First-principles data

HSE06 hybrid DFT predicts that Mg on Si's site next to Ti on Si's site in 4H-SiC in P63mc (4H polytype, charge -1, spin 1/2, on the quasi-cubic site of Si and the quasi-cubic site of Si, about C1 symmetry, nucleus: Ti with 4 C at 1.92 to 2.03 Å, part of the defect, 4.97 Å from the atom with the most spin) (remark: transition-metal guests' couplings missed their lab check; much of the isotropic part may be the PAW potential's error; the orbital term is left out, and may be large) has a ⁴⁷Ti principal hyperfine coupling constant (smallest in magnitude) of 0.09 MHz, an intermediate-magnitude principal value of the ⁴⁷Ti hyperfine tensor of 1.08 MHz, a ⁴⁷Ti principal hyperfine coupling constant (largest in magnitude) of 2.10 MHz and a core correction A$_{1c}$ to the isotropic ⁴⁷Ti HFCC of 1.98 MHz.

r2SCAN meta-GGA predicts that a nitrogen-on-oxygen substitution in bixbyite indium oxide in Ia$\bar{3}$, No. 206 (μ$_{tot}$(q = 0) = 1 μB, μ$_{tot}$(q = -1) = 0 μB) (remark: the host also self-traps holes; from an extrapolated curve; such barriers missed their lab check, and real ones can be far lower) has a hole capture barrier E$_b$ (classical, CCD, initial charge state q = -1) of 0.14 eV.

ωB97M-V/SMD//B3LYP-D4 gives NH$_3$-mediated Si–Ge bond hydrolysis in SiH(OH)$_2$–GeH$_3$ (SiGe cluster model) in water (extra explicit waters: 3, etchant: 1 M, mechanism: associative) (remark: this method missed its lab check; the change with temperature is unreliable; ωB97M-V's barriers for Ge and SiGe are far above those from measured etch rates) a Gibbs free energy barrier at 80 °C (largest rise from the reactants or any preceding minimum) of 64.4 kJ/mol and a lg(k/s⁻¹) per bond from Eyring theory at 80 °C and c(etchant) = 1 mol/L of 3.3.

HSE06 on r2SCAN geometries predicts that a Ga atom (bonded to 4 O; 2.83 Å from the defect) at an O vacancy (charge 0; the missing O was bonded to 2 Ga and 1 Zn; nearest metals Zn at 1.6 Å, Ga at 1.7 Å, Ga at 2.3 Å, Ga at 2.8 Å and Zn at 3.7 Å) in amorphous oxide with a metal composition of In:Ga:Zn = 1:2:1 (remark: such values missed their lab check; a learned potential made the glass; the sign means little, as η is near 1) has a C_Q(⁷¹Ga) of 21.8 MHz.

detailed balance with unit sticking on optB88-vdW//rev-vdW-DF2 predicts that AlBr$_2$I* on Al-terminated D0₂₃ (tI16) ZrAl$_3$(110) (remark: the same calculation in rev-vdW-DF2 missed its lab check on binding energies) has a common logarithm of the desorption rate coefficient k$_{des}$ in s⁻¹ at 200 °C of -7.9, a common logarithm of the desorption rate coefficient k$_{des}$ in s⁻¹ at 300 °C of -3.5 and a common logarithm of the desorption rate coefficient k$_{des}$ in s⁻¹ at 400 °C of -0.5.

optB88-vdW//rev-vdW-DF2 predicts that CH$_3$CH$_2$I on C$_6$H$_6$/Mo(110) at a precoverage of 1.7 C$_6$H$_6$/nm² (supercell area of 1.75 nm²) (remark: the same calculation in rev-vdW-DF2 missed its lab check on clean surfaces; the clean surface's cell may differ in width) has a change in adsorption energy relative to the clean surface (positive = weaker binding) of 0.07 eV.

DFT (PBEsol) predicts that the band of the Si-O stretch of OH bonded to Si (mixed with the motion of the slab's own bonds; bend of OH bonded to Si; 5 modes per cell) at the reacting site before the step Hf-O-H* + TiCl4 → Hf-O-TiCl3* + HCl (earlier: HfCl4 binds at O-H and loses Cl as HCl, then H2O replaces the grafted group's Cl with OH, releasing HCl (three times)) on α-cristobalite SiO2(101) with 4.9 single silanols per nm² (1.6 nm² cell) (remark: such values missed their lab check in r2SCAN+rVV10) has an intensity-weighted average harmonic wavenumber of 932 cm⁻¹.

r2SCAN+rVV10 predicts that a SnS-type PbGeSSe monolayer with Ge and S on top and Pb and Se on the bottom (relaxed from a polar initial structure) (remark: not checked against measurements; another form is lower than the polar one) has a lattice constant along the armchair (AC) axis of 4.581 Å, an a$_{zigzag}$ of 3.937 Å, a geometric thickness (between the outermost planes of atomic centers) of 2.80 Å, a metal off-centring along the armchair axis of 0.486 Å, an in-plane P_2D of 353 pC/m and an out-of-plane electrostatic potential difference Δφ, vacuum above minus below of -1.200 V.